First-principles data

Compound & Functional & Remark & Result \\
\hline
single Sb atom adsorbed on monolayer 1T-ZrS$_{2}$ & r2SCAN+rVV10 & may depend on the cell and k-mesh & d$_{TS}$(ad–S), shortest, lowest-barrier hop 2.42 Å; h$_{TS}$ of the easiest hop (zero at the clean surface's outermost atom) 2.14 Å; Bader charge at the transition state of the lowest-barrier hop 0.54 e; size of the adatom's Hirshfeld spin moment at the activated state of the easiest hop 1.48 Bohr magnetons \\
single Fe atom adsorbed on monolayer 1T-SnS$_{2}$ & r2SCAN+rVV10 & - & distance to the closest S atom at the energetically most favorable site 2.21 Å; vertical distance above the outermost atom of the clean surface, at the minimum-energy site 0.26 Å; Bader charge in the most favourable adsorption site 0.67 e; adatom spin moment magnitude (Hirshfeld) at the preferred adsorption site 2.25 Bohr magnetons \\
Ni single adatom on one-layer MoS$_{2}$, 3% biaxial stretch & r2SCAN+rVV10 & - & d$_{TS}$(ad–S), shortest, lowest-barrier hop 2.02 Å; h$_{TS}$ of the easiest hop (zero at the clean surface's outermost atom) 0.99 Å; Bader charge at the transition state of the lowest-barrier hop 0.40 e; size of the adatom's Hirshfeld spin moment at the activated state of the easiest hop 0.00 Bohr magnetons \\